First-principles data

At the DFT-r2SCAN level, rhombohedral Ni<sub>5</sub>MgSc [R-3m, #166] shows a calculated density of 6.70 g/cm³, an energy relative to the most stable decomposition products of 17 meV atom⁻¹, a cohesion energy of 4.45 eV per atom and a N(E<sub>F</sub>) of 0.83 per eV per atom.